DFT results

formula; symmetry; case; functional; result
VWRh6; P4/mmm; -; SCAN+rVV10; density of states within about 0.2 eV of the Fermi energy 0.581 states/eV per atom
B2 TiCu; Pm-3m; on the lattice of TiRu; WC; "density of states within about 0.2 eV of the Fermi energy 0.841 states/eV per atom; Fermi velocity averaged over the Fermi surface 2.936 10⁵ m/s; spin polarization near the Fermi level 2.32 %; largest atomic spin magnetic moment 0.590 Bohr magnetons"
Ta2CuAl5; P4/mmm; -; LDA; density of states within about 0.2 eV of the Fermi energy 0.508 states/eV per atom
Sc2AsTe; P63/mmc; -3% biaxial strain in the (0001) plane, other dimensions held; WC; density of states within about 0.2 eV of the Fermi energy 0.506 states/eV per atom